DFT results

According to r2SCAN+rVV10, the point defect Hf_Zr in PdZrTe4 in P-3m1 (1 out of 4) has an average DOS within approximately ±0.4 eV of the Fermi level of 0.373 states/eV per atom.